Within GGA-PBEsol, chalcopyrite AgAlTe2 (8 GPa) is found to have a theoretical band gap of 1.5 eV. In the lab, AgAlTe2 (chalcopyrite, I-42d) at ambient pressure shows a band gap of 2.27 eV (direct).